Computed values

With r2SCAN+U, we obtain for CaFeF6 (C2/c) a theoretical density of 3.14 g/cm3 and a formation energy ΔEcp relative to the most competing phases of 20 meV/atom.
Calculations on NaCl-type silicon monotelluride with DFT-PBE yield a theoretical density of 5.29 g/cm3, a formation energy ΔEcp relative to the most competing phases of 260 meV/atom, an atomization energy per atom of 3.27 eV/atom and a total DOS at the Fermi energy of 0.147 per eV per atom.
Calculations on NaLiV2Cl6 (P312, trigonal) with r2SCAN+U yield a theoretical density of 2.69 g/cm3.
Calculations on MnOCl (manganese(III) oxychloride) (Pmmn, orthorhombic) with r2SCAN+rVV10 yield a theoretical density of 3.67 g/cm3, an atomization energy per atom of 4.33 eV/atom and a total DOS at the Fermi energy of 0.289 per eV per atom.